Crystal & Symmetry & System & Functional & net spin moment [μB per atom] \\
\hline
(110) TiNb$_{2}$Mn$_{3}$ surface & P4/mmm, No. 123 & d$_{slab}$ = 6.4 Å & PBEsol & 0.5 \\
(001) IrNiO$_{4}$ surface & P2/c, No. 13 & d$_{slab}$ = 7.5 Å & r²SCAN & 0.2 \\